Compound, Space group, Case, Functional, Remark, Smallest-magnitude principal component of the indium-115 hyperfine interaction [MHz], Principal ¹¹⁵In hyperfine coupling constant of intermediate magnitude [MHz], Largest-magnitude principal value of the ¹¹⁵In hyperfine tensor [MHz]
bixbyite In2O3, Ia-3, "Al-for-In substitution, charge +1, spin 1/2, on the In site with 6 O at a mean 2.19 Å, about C2 symmetry, nucleus: In with 5 O at 2.11 to 2.19 Å, 2.53 Å from the atom with the most spin, mean of 2 alike", hybrid DFT (HSE06), the isotropic part lacks core polarization, -124, -132, -133